Calculated properties

ZnScGe (P6_3/mmc, no. 194) was studied in r²SCAN, where its average Bader volume of Sc equals 11.8 Å3, its average Bader volume of Zn equals 16.4 Å3 and its average Bader volume of Ge equals 24.9 Å3. BaMg2Pt3 (P6/mmm) was studied in r²SCAN, where its unscreened plasma frequency equals 4.92 eV, its square root of the mean-square Fermi velocity equals 6.99 ×10⁵ m/s, its ρλ equals 14.9 ×10⁻¹⁶ Ω m², its smallest principal plasma frequency equals 3.89 eV, its maximum plasma frequency equals 6.51 eV and its ρλ product along the best axis equals 9.60 ×10⁻¹⁶ Ω m². Within r²SCAN, CaSiF6 (calcium silicofluoride) (R-3, no. 148) is found to have a shortest Si–F distance of 1.69 Å and a shortest Ca–F distance of 2.26 Å. ZnK2SiO4 (Pca2_1, no. 29) was studied in r²SCAN, where its c-axis hole mass m_h,c equals 13 m_e, its hole effective mass along b equals 20 m_e and its effective hole mass parallel to a equals 45 m_e.